At the r2SCAN+rVV10 level, U3Sb2As3 [P21/m, monoclinic] shows an atomic volume of 24.8 Å^3/atom.

According to DFT-r2SCAN, Ba2CuO2F2 [I4/mmm, tetragonal] has an atomic volume of 16.0 Å^3/atom.

According to r2SCAN+rVV10, RbTlAu2Br6 [P21/m, monoclinic] has an atomic volume of 31.9 Å^3/atom.

According to DFT-r2SCAN, Sr3Zn5Al [P-62m, hexagonal] has an atomic volume of 25.4 Å^3/atom.